HSE06 predicts that the (11-20) surface of Co3AgCu2 (space group P3m1) (5.1 Å film) (remark: doubtful: the run may have ended in a false, metastable or unconverged electronic or spin state) has a largest spin moment on one atom of 2.235 μB.

PBEsol+SOC gives U2MoWB8 (space group Amm2, #38) (remark: doubtful) a largest spin moment on one atom of 0.319 μB.

PBEsol+U predicts that the (0001) surface of HoOF (space group R-3m) (6.3 Å film) has a largest spin moment on one atom of 3.855 μB.

WC gives a (001) slab of VNbO4 (space group I41/a, #88) (12.6 Å film) a largest spin moment on one atom of 1.801 μB.